Calculated properties

Crystal; Symmetry; Method; Result
UAm2N4; Pbam; r²SCAN; "⟨q_Bader⟩(U) 2.49 e; ⟨q_Bader⟩(Am) 1.75 e; ⟨q_Bader⟩(N) -1.50 e"
Mn5Pd4Au; P4/mmm; r²SCAN; "⟨q_Bader⟩(Mn) 0.80 e; ⟨q_Bader⟩(Pd) -0.79 e; ⟨q_Bader⟩(Au) -0.82 e"